Computed values

When a near-interface O vacancy complexed with 2 H atoms at a-Al2O3/β-Ga2O3(-201) (3.1 Å into the amorphous Al2O3 from interface 1) is calculated with HISS (remark: one site in one model; a lower structure may be missing; the passivant doesn't stay bonded at the defect; its depth differs with its charge; not checked against measurements), the passivation reaction energy (negative if exothermic) exchanging atoms with H2 molecules (Fermi level at mid-gap of β-Ga2O3) is -2.35 eV. When C on O's site with added H near the interface of amorphous SiO2 on β-Ga2O3(-201) (3.2 Å into the β-Ga2O3 from interface 1) is calculated with HSE06 (remark: one site in one model; includes a wider rearrangement of the stack; an unsure charge correction; the passivant doesn't stay bonded at the defect; its depth differs with its charge; not checked against measurements), the passivation reaction energy (negative if exothermic) exchanging atoms with H2 molecules (Fermi level at mid-gap of β-Ga2O3) is -3.39 eV. We ran r2SCAN on near-interfacial V_O defect with one H atom added, a-HfO2 on a-SiO2 (2.7 Å into the amorphous HfO2 from interface 1) (remark: one site in one model; includes a wider rearrangement of the stack; a lower structure may be missing; not checked against measurements) and found that its passivation energy with respect to molecular H2 for EF at midgap of amorphous HfO2 (exothermic < 0) is -0.23 eV. We ran r2SCAN on Ge-site P complexed with H in the vicinity of the Ge(001)–GeO2 interface (3.6 Å into the Ge from interface 1) (remark: one site in one model; not checked against measurements) and found that its ΔE_pass (molecular H2 reference, EF at Ge midgap, negative if exothermic) is 0.60 eV. We ran HISS on near-interfacial V_O defect with one H atom added, a-HfO2 on a-Al2O3 (5.0 Å into the amorphous Al2O3 from interface 1) (remark: one site in one model; the defect moves or rebonds away from this site; an unsure charge correction; a lower structure may be missing; the passivant doesn't stay bonded at the defect; includes a wider rearrangement of the stack; its depth differs with its charge; not checked against measurements) and found that its passivation energy with respect to molecular H2 for EF at midgap of amorphous HfO2 (exothermic < 0) is -0.44 eV. We ran r2SCAN on Mg on Ga's site with added H near the interface of Al2O3 on Al0.25Ga0.75N(0001) (3.5 Å into the Al0.25Ga0.75N from interface 1, the Ga face, (0001), of Al0.25Ga0.75N against Al2O3) (remark: one site in one model; its depth differs with its charge; not checked against measurements) and found that its E_pass (vs. H2 molecules, EF at Al0.25Ga0.75N midgap, exothermic if negative) is -0.11 eV.